Simulation summary

HSE06 run on Be2ZnTe3 in Cc finished: theoretical largest spacing between adjacent energy levels near the Fermi level = 2.767 eV, theoretical HOMO-LUMO gap = 2.767 eV
LDA run on Ba2MgP2 in Ibam, S substituting for P, 1 in 12 finished: theoretical largest spacing between adjacent energy levels near the Fermi level = 0.608 eV, theoretical HOMO-LUMO gap = 0.000 eV
HSE06 run on BeCdSe2 in I-42d finished: theoretical largest spacing between adjacent energy levels near the Fermi level = 2.780 eV, theoretical HOMO-LUMO gap = 2.780 eV
r²SCAN run on MnHfAs₂O₈ in I4̄m2, F-on-O substitution (2-fold site), 1 in 24 (remark: not the ground state; doubtful) finished: theoretical largest spacing between adjacent energy levels near the Fermi level = 1.320 eV
HSE06 run on In₅GaTeSe₅, neutral Te-on-Se antisite (site 2 of 5) in a sheet, 36-atom cell finished: theoretical largest spacing between adjacent energy levels near the Fermi level = 2.277 eV, theoretical HOMO-LUMO gap = 2.277 eV
r²SCAN run on half-Heusler TiIrAs, Ge-on-As substitution, 1 in 16 finished: theoretical largest spacing between adjacent energy levels near the Fermi level = 1.147 eV, theoretical HOMO-LUMO gap = 0.000 eV
SCAN run on pyrite platinum pernitride, Sc-on-Pt substitution, 1 in 8 finished: theoretical largest spacing between adjacent energy levels near the Fermi level = 0.834 eV, theoretical HOMO-LUMO gap = 0.000 eV
evGW0@PBEsol run on Ti₂PtNiGe₂ in P4̄m2, Si-on-Ge substitution, 1 in 8 finished: theoretical largest spacing between adjacent energy levels near the Fermi level = 0.435 eV, theoretical HOMO-LUMO gap = 0.435 eV